Simulation summary

bilayer of GaSe-type Ga2SeTe (Se-Ga-Ga-Te from the bottom) on SnSe2 in AbC CbbC stacking, stacking sequence read from the bottom up, capital letters denote anions, lattice-matched by strain
functional: r²SCAN+rVV10
remark: not checked against measurements
energy relative to AbC AccA stacking: 78.76 meV per unit cell
interlayer spacing between the facing atomic planes: 3.916 Å
electrostatic potential step (vacuum above minus below): 396.5 mV

a bilayer of GaSe-type Ga2SSe (Se-Ga-Ga-S from the bottom) on HfS2 midway between AbC AccA and AbC BaaB stacking, sites lettered from the bottom, anions in capitals, strained to a common lattice
functional: optB86b-vdW
remark: not checked against measurements; sensitive to the choice of valence shells
energy relative to AbC AccA stacking: 18.98 meV per unit cell
interlayer spacing between the facing atomic planes: 3.223 Å

a bilayer of GaSe-type GaInSe2 (Se-In-Ga-Se from the bottom) on SnSe2 in AbC BaaB stacking, sites lettered from the bottom, anions in capitals, strained to a common lattice
functional: optB86b-vdW
remark: not checked against measurements; sensitive to the choice of valence shells
energy relative to AbC AccA stacking: 10.85 meV per unit cell
interlayer spacing between the facing atomic planes: 3.072 Å

an antiparallel bilayer of GaSe-type InS on SnSe2 midway between AbC AccA and AbC BaaB stacking, sites lettered from the bottom, anions in capitals, strained to a common lattice
functional: DFT (LDA)
remark: not checked against measurements
energy relative to AbC AccA stacking: 20.45 meV per unit cell
interlayer spacing between the facing atomic planes: 2.995 Å
electrostatic potential step (vacuum above minus below): 3.1 mV